1. B5P2As2Sb (R3m): PET-OMAD-S (machine-learned potential) lowest optical phonon at the zone centre (negative if imaginary) 75.37 cm⁻¹
2. V4Pd (Fmmm): SevenNet-l3i5 (machine-learned potential) lowest optical phonon at the zone centre (negative if imaginary) 49.05 cm⁻¹
3. Pb2Hg2SeTe3 (R-3m): PET-MAD-S 1.6 (machine-learned potential) lowest optical phonon at the zone centre (negative if imaginary) -48.34 cm⁻¹
4. Ir4BSi (C2/m): DFT (PBEsol) lowest optical phonon at the zone centre (negative if imaginary) -306.7 cm⁻¹
5. Ta2Si6C7Ge (R3m): PET-OMAD-S (machine-learned potential) lowest optical phonon at the zone centre (negative if imaginary) 40.41 cm⁻¹
6. Pd2CuGa (P4/mmm): DFT (PBEsol) lowest optical phonon at the zone centre (negative if imaginary) 115.7 cm⁻¹
7. Al2Cd3O6 (R3m): MACE-MPA-0 (machine-learned potential) lowest optical phonon at the zone centre (negative if imaginary) 22.03 cm⁻¹
8. GaInCl6 (C2): vdW-DF2 lowest optical phonon at the zone centre (negative if imaginary) 61.97 cm⁻¹
9. AlHfTaO6 (P42nm): MACE-MPA-0 (machine-learned potential) lowest optical phonon at the zone centre (negative if imaginary) 63.34 cm⁻¹
10. Cu7Co (P2/m): PET-OMat-S (machine-learned potential) lowest optical phonon at the zone centre (negative if imaginary) 82.61 cm⁻¹
11. Zn3Co4Mg (P4/mmm): DFT (PBEsol) lowest optical phonon at the zone centre (negative if imaginary) 95.84 cm⁻¹
12. Pb6SnSSe6 (R3m): MACE-MPA-0 (machine-learned potential) lowest optical phonon at the zone centre (negative if imaginary) 20.96 cm⁻¹